According to PBEsol ΔSCF on HSE06+D3(BJ) geometries, a W atom (bonded to 5 S at 2.37 to 2.41 Å; 2.4 Å from the defect's centre; 3.0 Å into the monolayer WS2 from the other interface) at an S vacancy (charge -1; spin moment 1 μB; 1.5 Å into the monolayer WS2 from the interface) in a stack of amorphous HfO2 on monolayer WS2 (remark: atoms' shifts narrowly missed their lab check; one small model of the interface) has an initial-state part of the W 4f shift (relative to the mean line inside the monolayer WS2 without the defect) of -0.78 eV and a final-state (screening) part of the W 4f shift (relative to the mean line inside the monolayer WS2 without the defect) of -0.06 eV.